First-principles data

compound	symmetry	system	theory	remark	result
CsSbP₂O₈	P3̄	neutral P vacancy, 36 atoms per supercell	r2SCAN meta-GGA	-	average outward displacement of the defect's nearest neighbors -0.613 angstrom; greatest distance moved by any host atom 2.472 angstrom
SnGeO₄	Pnc2	-	SevenNet-0 (machine-learned potential)	-	formation energy referenced to the Pbcn phases of SnO₂ and GeO₂ 31.35 meV per atom
HfZrTiSe₆	R3	-	RPBE	doubtful	near-Fermi-level density of states (DOS, window half-width ≈ 0.2 eV) 0.134 states/eV per atom
CaBe₂Ge₂	P4/nmm	Zr substitutional on Ca, substituted fraction x = 1/8	DFT (PBEsol)	doubtful: it includes the strain energy of another functional's geometry	substitutional energy 1.04 eV
AuCu₂Al	Pmmm	-	DFT (PBEsol)	-	lowest zone-centre optic mode frequency (negative when imaginary) 113.4 1/cm
Mo₃WSe₆Te₂	-	two-dimensional crystal	DFT (PBE)	-	harmonic mean of the directional hole effective masses 0.596 m_e
Mg₄SnGeSi₂N₈	P1	-	r2SCAN meta-GGA	-	conduction-band effective mass 0.32 m_e
Hf₈Al₃Ge	P422	In substitutional on Al (site 2 of 3), substituted fraction x = 1/6	LAK	-	near-Fermi-level density of states (DOS, window half-width ≈ 0.4 eV) 0.677 states/eV per atom
HfSnO₄	P2₁/c	(001) surface, 5.3-Å-thick slab	r2SCAN meta-GGA	-	surface energy σ 1.54 J/m²
LaAl₂Ge₂	P3̄m1	(112̄0) surface, 6.5-Å-thick slab	PET-OMAD-S (machine-learned potential)	-	surface energy σ 0.85 J/m²
La4Pb3	I-43d	Ag substituting for Pb, 1 in 12	r2SCAN meta-GGA	-	cell parameter a 9.893 angstrom; average distance from the impurity site to the 8 nearest atoms 3.430 angstrom; relative change in volume per atom -0.931 %
MgCdZnO₃	P3m1	(112̄0) surface, 10.1-Å-thick slab	DFT (PBEsol)	-	electron affinity χ 4.50 eV
HgP₄	P2₁/c	(010) surface, 13.0-Å-thick slab	r2SCAN+rVV10	-	calculated energy band gap 0.67 eV
TiMoGe2	P-6m2	(010) surface, 4.5 Å film	DFT (PBE)	-	average nearest-neighbor distance 2.560 angstrom; slab thickness between the outermost nuclei 2.989 angstrom; smallest interatomic separation 2.305 angstrom
SbVTeSe₃	-	two-dimensional crystal	DFT (PBE)	doubtful: it includes the strain energy of another functional's geometry	mixing enthalpy ΔH_mix with respect to SbVSe₄ and SbVTe₄ in the same 2D structure -2.712 meV per atom
Pt₂GaSb	Pmn2₁	(100) surface, 7.6-Å-thick slab	DFT (PBEsol)	-	near-Fermi-level density of states (DOS, window half-width ≈ 0.2 eV) 0.390 states/eV per atom
HfVS₄	P2/m	-	DFT (PBEsol)	-	near-Fermi-level density of states (DOS, window half-width ≈ 0.2 eV) 0.462 states/eV per atom; spin polarization P close to the Fermi level 84.28 %; maximum local spin moment 1.270 μ_B
TaNbC₂	P6̄m2	(112̄0) surface, 5.5-Å-thick slab	DFT (PBE)	doubtful: it includes the strain energy of another functional's geometry	surface energy σ 2.10 J/m²
In₂Ga₂SSe₃	Cm	two-dimensional crystal, 2-layer slab	PBE+D3	-	calculated lowest direct bandgap 1.122 eV
SnGeBi2Sb2Te8	C2/m	-	rev-vdW-DF2	-	formation energy referenced to the C2/m phases of SnBiSbTe₄ and GeBiSbTe₄ 1.371 meV per atom
rock-salt titanium carbide	-	(001) surface, 13.0-Å-thick slab	DFT (PBE)	-	near-Fermi-level density of states (DOS, window half-width ≈ 0.2 eV) 0.135 states/eV per atom
InGa2As3	P3m1	neutral Ga-on-As antisite (next to 3 Ga and 1 In), 24-atom cell, from the pure elements	DFT (PBE)	doubtful	energy of formation 1.60 eV
Ga₄P₂AsSb	R3m	(112̄0) surface, 10.2-Å-thick slab	PBE0	-	calculated lowest direct bandgap 2.096 eV
BaSrRuO4	I4mm	(100) surface, 5.8 Å film	PW91	doubtful: it includes the strain energy of another functional's geometry	surface energy σ 1.03 J/m²